Cu (copper) [Fm3̄m, No. 225], complex of an interstitial C atom and a substitutional F_Cu defect, 108-site supercell, 2.61 Å apart, sharing no host neighbours, C beside 5 Cu by DFT-r2SCAN (remark: not checked against measurements) → binding energy (positive if they attract) 0.071 eV